Computed values

| Formula | Case | Theory | Remark | Result |
|---|---|---|---|---|
| unsupported 16-cation-layer HfO2 (011) slab cleaved from the monoclinic P21/c phase | clean surface | r2SCAN+rVV10 | not checked against measurements | mean bond length in cation layer 7 (counted from the surface, mean of both faces) 2.125 Å; mean bond length in cation layer 8 (counted from the surface, mean of both faces) 2.125 Å |
| vacuum-separated Hf0.5Zr0.5O2 (001) slab containing 8 cation planes and constructed from the non-centrosymmetric orthorhombic structure (space group Pca2_1) | c-axis polarization, alternating hafnium and zirconium planes, uptake of 1 OH⁻ per 26 Å² on the positive face and as many H⁺ on the negative face | r2SCAN+rVV10 | not checked against measurements | mean bond length in cation layer 7 (counted from the polarization's positive face) 2.140 Å; mean bond length in cation layer 8 (counted from the polarization's positive face) 2.100 Å |